SiO₂(101) (α-cristobalite, 4.9 single silanols/nm²), band of the umbrella of CH3 bonded to Si (3 modes per cell) at the reacting site before the step O-SiMe3* + ZrCp(NMe2)3 → O-Zr(C5H5)(NMe2)2* + SiMe3(NMe2) (earlier: SiMe3(NMe2) binds at O-H and loses NMe2 as HNMe2), lateral cell size 1.6 nm² by rev-vdW-DF2 (remark: such values missed their lab check in r2SCAN+rVV10) → harmonic wavenumber (intensity-weighted mean) 1243 cm-1